Calculated properties

## Ag2MnSnS4 [I-4]
DFT-r2SCAN results
ΔHf: -0.53 eV per atom

## C15 TaV2
r²SCAN+rVV10 results
ΔHf: -0.12 eV per atom

## ordered Cd0.2Zn0.8Se [I-4m2], wavelength: 580, thickness: 500, diameter: 5, bias: 0, gap: G0W0, bands: semilocal
a photodiode's simulation (drift-diffusion, with G0W0's gap and AMSET on r²SCAN's bands) results
quantum efficiency η at λ = 580 nm: 0.00 %
efficiency-bandwidth product: 0.00 GHz

## BiMg2O2(PO4) [Pnma]
DFT-HSE06 results
calculated electronic band gap: 5.08 eV

## ordered Sc0.5Al0.5N [Pmc21]
G0W0 with the Bethe-Salpeter equation (from r²SCAN) results
remark: estimated for the indirect exciton, with the direct one at 4.20 eV
calculated optical band gap (G0W0-BSE): 4.12 eV

## scandium dioxide (ScO2) [C2/m]
Boltzmann equation in r²SCAN results
relative coherence contribution to the lattice thermal conductivity at 300 K (BTE, r2SCAN): 1.03 %
lattice thermal conductivity anisotropy ratio κ_max/κ_min at 300 K (BTE, r2SCAN): 1.18
lattice thermal conductivity along the least conductive direction at 300 K (r2SCAN): 22.4 W m-1 K-1
mean ratio of phonon line width to phonon frequency at 300 K (DFT-BTE, r2SCAN): 0.84 %
average lattice thermal conductivity at 300 K from the Boltzmann transport equation with r2SCAN: 24.40 W m-1 K-1

## Ta2W2O11 [R-3m]
r²SCAN+D4 results
volume: 15.5 Å³ per atom

## Zn4B6O13 [I-43m]
DFT-r2SCAN results
ΔHf: -2.31 eV per atom

## yttrium platinum antimonide (YPtSb) [F-43m], (111) surface plane
DFT-r2SCAN results
remark: may be polar
surface formation energy: 1.48 J/m^2

## MgNiBr4 [C2/m], carriers: electrons
DFT-HSE06 results
remark: or more, without spin-orbit coupling
HSE06 electron effective mass along the heaviest direction: 50 m_0

## RbCO2N4 [C2/c], start: HSE06
G₀W₀@HSE06 (with r²SCAN's spin-orbit coupling added) results
lowest direct QP gap from one-shot GW on HSE06 with spin-orbit interaction included: 4.46 eV
minimum direct gap minus fundamental gap (G0W0 on HSE06, with spin-orbit coupling): 0.03 eV

## CaGaTi(PO4)3 [R3c], temperature: 300
r²SCAN+U results
phonon thermal conductivity in the c direction at 300 K from the BTE with r2SCAN+U force constants: 1.70 W m-1 K-1

## CuAu-ordered In0.5Ga0.5Sb(210) surface [P-4m2]
DFT-r2SCAN results
surface formation energy: 0.54 J/m^2

## MgPd4 [I4/m], gap: HSE06, wavelength: 365, period: 100, width: 30, height: 150
an index that was given by hand results
remark: with an index that was given by hand
wire-grid extinction ratio (ER) at λ = 365 nm: 20.4 dB
wire-grid transmittance T at λ = 365 nm: 64 %
film refractive index at 365 nm: 1.51
optical constant k of the film at 365 nm: 2.49

## AgGe2Te3 [P-1]
r²SCAN+rVV10 results
net magnetic moment μ: 0.00 μB/atom

## Ba4SbCl5 [Immm], gap: own, wavelength: 2000, thickness: 500
r²SCAN with independent particles and HSEsol's gap, at long wavelengths results
independent-particle refractive index in the long-wavelength limit: 2.02
Δn(ω→0) in the IPA: 0.061

## Na2TlCl3 [Pmc21], element: Cl, site: Cl2
BSE on r²SCAN results
Bethe-Salpeter exciton binding energy Eb of the first Cl 1s absorption peak: 0.5 eV
linear dichroism at the Cl 1s absorption edge: 0.09 Mb

## Ga2Hf5N3 [R-3m]
DFT-r2SCAN results
bulk modulus B: 186 GPa

## strontium orthosilicate (Sr2SiO4) [Imma]
DFT-r2SCAN results
shear elastic modulus: 43 GPa
elastic modulus: 114 GPa

## MnPdO4 [P21/c]
PBEsol+U, on the structure from r²SCAN, of the electrons alone, at long wavelengths results
double refraction: 0.245
refractive index: 4.643

## SrCu2O2 [I41/amd], temperature: 300, mass of: Cu, mass: 16.0
Boltzmann equation in r²SCAN+U, with Cu's mass set to 16 results
r2SCAN+U Boltzmann-transport lattice thermal conductivity κ_lat at 300 K, averaged over x, y and z, with the mass of one element artificially changed: 3.99 W m-1 K-1
phonon thermal conductivity κph in the best heat-conducting direction at 300 K with the mass of one atomic species altered (Boltzmann transport, r2SCAN with a Hubbard U correction): 4.13 W m-1 K-1
κ_lat along the lowest-conductivity axis (T = 300 K, BTE, r²SCAN+U, mass of one atomic species changed): 3.71 W m-1 K-1
r²SCAN+U Boltzmann-transport phonon thermal conductivity anisotropy factor (maximum/minimum) at 300 K with one element's atomic mass altered: 1.12
average κL without isotope scattering at 300 K (r2SCAN+U BTE, one element's mass changed): 4.01 W m-1 K-1
mean phonon Γ/ω at 300 K (r2SCAN+U BTE, atomic mass of one species altered): 3.55 %

## Cu2CdSnTe2S2 [C2]
r²SCAN+rVV10 results
bulk modulus B: 62 GPa

## TiNbB [Cmcm]
DFT-PBEsol results
ω_log: 21.6 meV
defect-free London length λL: 46 nm
superconducting coherence length in the clean limit: 80 nm
spread of SC gap Δ(k) over the FS: 49 %
twice the first moment of the Eliashberg function α²F(ω): 496 meV²

## Sr4AuZn3 [P4/mmm]
DFT-r2SCAN results
mass density: 5.36 g/cc
energy relative to competing phases: 55 meV per atom
cohesive energy (E_coh): 2.19 eV per atom
N(EF): 0.68 per eV per atom

## Al2TeSe4(121) surface [I4/m]
r²SCAN+rVV10 results
surface formation energy: 0.45 J/m^2

## Pd2SeS [P42]
DFT-r2SCAN results
shear elastic modulus: 29 GPa
elastic modulus: 79 GPa

## ordered Mg0.8Zn0.2O [C2/m]
harmonic phonons in HSE06 (as a correction to r²SCAN's) results
average vibrational frequency calculated with the HSE06 hybrid functional: 373 1/cm
ZPE (HSE06): 69.4 meV per atom
wavenumber of the softest cell-doubling phonon with the HSE06 hybrid functional (negative when imaginary): 110 1/cm
phonon ω_max (HSE06): 690 1/cm
one-dimensional root-mean-square displacement of oxygen at 0 K (HSE06): 0.0515 Å
average O force constant calculated with the HSE06 hybrid functional: 189 N/m

## CaPdCu [Pnma]
DFT-r2SCAN results
mass density: 6.12 g/cc
cohesive energy (E_coh): 3.78 eV per atom
N(EF): 0.332 per eV per atom

## manganese orthoborate (Mn3(BO3)2) [Pnnm]
Boltzmann equation in the hybrid HSE06 results
relative coherence contribution to the lattice thermal conductivity at 300 K (BTE, HSE06): 13.53 %
HSE06 average phonon linewidth-to-frequency ratio at 300 K: 3.1 %

## Fe4Al(231) surface [I4/m]
DFT-r2SCAN results
workfunction: 4.50 eV

## ZrTe4 [P4/mcc]
Boltzmann equation in r²SCAN+rVV10 results
remark: without scattering by electrons; metallic, and in good metals electrons carry most of the heat; the lattice part leaves out scattering by electrons, so may be too high
electronic thermal conductivity at 300 K from the Wiedemann–Franz law (r2SCAN): 8.10 W m-1 K-1
lattice thermal conductivity anisotropy ratio κ_max/κ_min at 300 K (BTE, r2SCAN): 1.64
lowest directional κL at 300 K (r2SCAN, phonon BTE): 3.83 W m-1 K-1
average lattice thermal conductivity at 300 K from the Boltzmann transport equation with r2SCAN: 4.64 W m-1 K-1

## ordered In0.25Ga0.75N [Pmn21]
DFT-HSE06 results
volume: 12.3 Å³ per atom